Calculated properties

Pca2₁ ZrO2 with Zn on 6.25% and Mo on 6.25% of the cation sites, stress-free, one Zr28Zn2Mo2O64 SQS, homogeneous ferroelectric reversal along the tetragonal-mediated path by DFT-LDA (remark: not checked against measurements; the tetragonal structure is distorted) → energy difference between the reversed and initial states at fixed dopant positions -1.7 meV per formula unit, half the switched polarization along c 55.6 μC/cm2
a-In-Zn-O (cation ratio In:Zn = 1:5), O atom (bonded to 1 In and 3 Zn; 2.84 Å from the defect) at interstitial H (charge +1; as a hydroxyl; nearest metals Zn at 2.2 Å, Zn at 2.4 Å, Zn at 2.5 Å, Zn at 2.6 Å and Zn at 3.0 Å) by DFT (r2SCAN) (remark: not checked against measurements; a learned potential made the glass; includes a lasting rearrangement of the glass; without the cell's charged background, about 0.2 eV higher per unit of positive charge; with the core hole its sign may differ) → initial-state ΔBE(O 1s) vs. the O mean in the defect-free film -0.10 eV, ΔEB(O 1s, initial state) with respect to the same site in the defect-free cell 0.14 eV
surface reaction W(CH3)6* + O* ⟶ W(CH2)(CH3)5* + OH* on the W(110) slab by rev-vdW-DF2 → length of the breaking C-H bond in the transition state 1.60 Å, transition-state H–O distance for the bond being formed 1.11 Å, imaginary frequency of the transition state (magnitude, rigid slab) 624 cm-1, net Bader charge on the adsorbate in the activated complex -1.22 e, ZPE correction to the forward barrier -0.14 eV
bare MgO(100) surface, ligand transfer O* + TaF5 → O-TaF4* + F*, which hands F to a top Mg atom (originally bonded to 5 O), 1.41 nm² surface cell by r2SCAN+rVV10 → equilibrium length of the newly formed F-Mg bond in the optimized product structure 1.99 Å, equilibrium length of the newly formed Ta-O bond in the optimized product structure 1.98 Å
monoclinic ZrO2 (P21/c), C on O's site next to Hf on Zr's site, charge +3, spin 1/2, on the O site with 3 Zr at a mean 2.09 Å, about C1 symmetry, nucleus: O with 4 Zr at 2.10 to 2.32 Å, 4.22 Å from the atom with the most spin by DD-PBE0 on HSE06 geometries → ¹⁷O Fermi contact term -6.91 MHz, electron–nuclear dipolar coupling constant T for ¹⁷O (A∥ = A_iso + 2T) -2.21 MHz, ¹⁷O CQ 0.71 MHz, net spin within the atom's Voronoi cell 0.015 electrons
a-Ga-Zn-O (cation ratio Ga:Zn = 2:1), O atom (bonded to 2 Ga and 1 Zn; 3.49 Å from the defect) at an O vacancy (charge +2; the missing O was bonded to 3 Ga; nearest metals Ga at 2.7 Å, Ga at 2.7 Å, Ga at 3.3 Å, Zn at 3.3 Å and Ga at 3.3 Å) by DFT (r2SCAN) (remark: not checked against measurements; a learned potential made the glass; without the cell's charged background, about 0.2 eV higher per unit of positive charge; with the core hole its sign may differ) → initial-state ΔBE(O 1s) vs. the O mean in the defect-free film -0.33 eV, ΔEB(O 1s, initial state) with respect to the same site in the defect-free cell -0.12 eV
gas-phase H/Cl exchange between molybdenocene dihydride and TiCl4, forming Cp2MoHCl and TiHCl3 by PW6B95-D3(BJ)//ωB97X-D3(BJ) (remark: not checked against measurements; the saddle lies below the separated products) → activation enthalpy at 298 K relative to the separated reactants on the singlet surface 68.4 kJ mol⁻¹
Ta4N5 (I4/m), H trapped at a vacancy of Ta, H next to 1 N by DFT (r2SCAN) → partial charge on hydrogen from Bader analysis 0.49 e, hydrogen atomic volume V from Bader partitioning 2.1 Å3
pristine TiN(100) after an uptake of 11.2 F atoms nm⁻², recoil ejection of TiF from the surface, COM kick to TiF along the outward normal, 5 Ti-N bonds to slab, group's Ti at depth 1.76 Å from topmost atom, A_cell = 0.71 nm², T = 0 K by PBEsol on r2SCAN geometries (remark: not checked against measurements) → unrelaxed binding energy of TiF (cost of removal as a neutral unit, all atoms fixed) 9.16 eV
bare, unpassivated (001) surface of the C54 polymorph of TiSi2, Ti atom (bonded to 4 N, and to 2 Si of the surface) of intact adsorbed Ti(NMe2)4, coverage = 0.64/nm2 by r2SCAN ΔSCF on r2SCAN+rVV10 geometries (remark: not checked against measurements; the thin slab distorts; the surface is metastable, as it has a lower form; partly dissociated, with a bond stretched by over 18%; less sure for a transition metal in a compound) → core-level Ti 2p3/2 binding-energy shift (relative to Ti bonded to 4 N in gaseous Ti(NMe2)4, after adding the adsorbate-free surface's work function) -1.75 eV, initial-state part of the Ti 2p3/2 shift (relative to Ti bonded to 4 N in gaseous Ti(NMe2)4, after adding the adsorbate-free surface's work function) 1.16 eV, final-state (screening) part of the Ti 2p3/2 shift (relative to Ti bonded to 4 N in gaseous Ti(NMe2)4, after adding the adsorbate-free surface's work function) -2.91 eV
entrance-channel complex of the gas-phase abstraction Nb(N(CH3)2)5 + OH ⟶ Nb(CH3NCH2)(N(CH3)2)4 + H2O, total electron spin 1/2 by ωB97M-V//ωB97X-D3(BJ) (remark: not checked against measurements) → enthalpy relative to the separated reactants at 298 K -200.3 kJ mol⁻¹
AlN (aluminum nitride), Ca dopant on an Al site neighboring a N vacancy, charge -1, spin 1/2, about C1 symmetry, nucleus: Al with 3 N at 1.88 to 1.94 Å, 3.17 Å from the atom with the most spin by hybrid DFT (HSE06) (remark: the sign means little, as η is near 1) → ²⁷Al CQ 4.23 MHz, asymmetry parameter of the electric-field-gradient (EFG) tensor 0.98
reaction Si2H6* → 2 SiH3* on Si-terminated tetragonal MoSi2(112) precovered with 1.8 C6H6 per nm², surface cell area 1.65 nm² by RPBE//rev-vdW-DF2 (remark: the clean surface's cell may differ in width) → transition-state destabilisation relative to the clean surface, both energies referenced to the gas (positive = less stable) 0.57 eV
S on Si's site near the interface of pseudomorphic Si0.75Ge0.25 on Si(001), distance from interface 1 into the Si: 3.4 Å by DFT (r2SCAN) (remark: one site in one model; shallow levels aren't counted) → stable charge state q at EF = EV (Si0.75Ge0.25) 1 e, favored charge state under n-type-limit conditions, EF = EC of Si0.75Ge0.25 0.00 e
pristine Co(0001), O atom (bonded to H and C, and to Co of the surface) of intact adsorbed BuOH, coverage = 1.19/nm2 by r2SCAN ΔSCF on r2SCAN+rVV10 geometries (remark: its lab check passed, but had no case like this) → BE(O 1s) relative to the Fermi edge with single-line experimental calibration 533.03 eV
short-circuited capacitor of wurtzite Al0.67Sc0.33N (0001) between a Mo(110) bottom electrode and an Al(111) top electrode, 8 cation planes thick, ordered alloy with zigzag chains of the rarer cation, bcc Mo and fcc Al strained to fit the film, abrupt single-domain model, polarized away from the top interface, at the interface that the polarization points toward by r2SCAN+rVV10 (remark: not checked against measurements; an electrode reconstructed) → film–electrode spacing, measured from the outermost cations to the first electrode plane 2.59 Å, out-of-plane buckling of the electrode's atomic layer adjacent to the film 0.41 Å, net Bader charge on the half of the electrode adjacent to the interface -3.30 e/nm², average Bader charge of the film's outermost N atoms -2.21 e, maximum height of the film's N atoms above its outermost cation plane -0.33 Å
a perfect crystal of WC-type TaN, pulled normal to (0001) at 0 K with the lateral lattice held and no shear, in its smallest cell, which allows no slip, tension positive by RPBE → normal component of stress at 0% extension -0.2 GPa, normal component of stress at 3% extension 21.0 GPa, normal component of stress at 6% extension 38.6 GPa, normal component of stress at 9% extension 53.3 GPa, normal component of stress at 12% extension 65.5 GPa, normal component of stress at 15% extension 75.6 GPa
Si_C near the nitrided SiO2/4H-SiC(11-20) interface, site coordinated to 4 Si in the 4H-SiC layer, at a distance of 6.8 Å from interface 2 by TASK (remark: one site in one model; the same calculation in HSE06 missed its lab check) → effective U for charge state +1 0.41 eV
aqueous cleavage of the Si-H bond of Si(OSiH3)2(SiH3)-H (a cluster model of silicon's native oxide) by F⁻ with NH4⁺, explicit solvation by 3 extra waters, 1 molar etchant in preassociated form, associative channel by ωB97M-V/SMD//B3LYP-D4 (remark: this method missed its lab check) → ΔG(separated reactants → reactant complex) at 25 °C 19.3 kJ mol⁻¹, G_rel of the 1st TS (forming Si–F bond, 25 °C, zero at separated reactants) 39.2 kJ mol⁻¹, free energy ΔG of the reaction intermediate referenced to infinitely separated reactants (adduct, 25 °C) 22.5 kJ mol⁻¹, Gibbs energy of the second transition state relative to the separated reactants (Si-N forms, Si-H breaks and H transfer, 25 °C) 63.0 kJ/mol, ΔG(separated reactants → product complex) at 25 °C -67.4 kJ mol⁻¹
amorphous phase of In-Ga-Zn-O with 1:1:2 cation stoichiometry, O atom (bonded to 2 In and 2 Zn; 3.29 Å from the defect) at an O vacancy (charge 0; the missing O was bonded to 2 In, 1 Ga and 1 Zn; nearest metals Ga at 1.6 Å, In at 1.9 Å, Zn at 2.3 Å, In at 2.7 Å and Ga at 3.0 Å) by HSE06 on r2SCAN geometries (remark: such values missed their lab check; a learned potential made the glass; includes a lasting rearrangement of the glass) → ¹⁷O C_Q 1.67 MHz
bromellite (beryllia), F dopant on an O site, total magnetic moment 1 μB for q = -2 and 0 μB for q = -3, metastable configuration at q = -2 by DFT (r2SCAN) (remark: it has rearranged away from the named sites; one charge is never the lowest (negative U); such values missed their lab check) → lattice relaxation energy in charge state -2, starting from the relaxed structure of charge state -3 2.27 eV, lattice relaxation energy in charge state -3, starting from the relaxed structure of charge state -2 1.89 eV
substitutional gold on an palladium site in a-Pd80Si20, arithmetic mean over sites by PBEsol on r2SCAN geometries (remark: not checked against measurements; a learned potential made the glass) → formation energy of the substitutional atom, bulk Au and Pd references 0.39 eV
α-cristobalite SiO2(101) with 4.9 single silanols per nm², reaction O-In(NMe2)2* + H2O → O-In(NMe2)(OH)* + HNMe2 (co-reactant's ligand exchange; following O-H* + In(NMe2)3 → O-In(NMe2)2* + HNMe2; the grafted In is bonded to one O and one OH of the surface), 1.63 nm² cell by r2SCAN+rVV10 (remark: the starting surface has a lower form; so low a frequency is only rough) → lower limit on νi of the TS imaginary mode 74 cm-1
orthorhombic yttrium cobalt silicide (YCoSi2) (#63) by DFT (r2SCAN) (remark: not checked against measurements) → PDOS_Y-s(EF)/ΣPDOS(EF) 1 %, Y p-state weight in the summed PDOS at EF 1 %, Y d-orbital share of the PDOS at EF 28 %, PDOS_Co-s(EF)/ΣPDOS(EF) 1 %, Co p-state weight in the summed PDOS at EF 3 %, Co d-orbital share of the PDOS at EF 38 %